compound	space group	functional	range-separation parameter [Å⁻¹]
Th3N4	R-3m	a fit to the RPA's screening (on r2SCAN's bands)	1.42
Na2ZrSe3	C2/m	a fit to the RPA's screening (on r2SCAN's bands)	1.17
defect chalcopyrite ZnGa2Te4	-	a fit to the RPA's screening (on r2SCAN's bands)	1.15
wurtzite GaAs	P63mc	a fit to the RPA's screening (on r2SCAN's bands)	1.21
ZnBe2Te3	Imm2	a fit to the RPA's screening (on r2SCAN's bands)	1.21
HfZrO4	P21/c	a fit to the RPA's screening (on r2SCAN's bands)	1.42
MgGeTeO6	P-31c	a fit to the RPA's screening (on r2SCAN's bands)	1.45
langasite-type Ba3Ga3TaSi2O14	-	a fit to the RPA's screening (on r2SCAN's bands)	1.38
SrGaGeH	P3m1	a fit to the RPA's screening (on r2SCAN's bands)	1.21
hexagonal delafossite YCuO2	-	a fit to the RPA's screening (on r2SCAN's bands)	1.33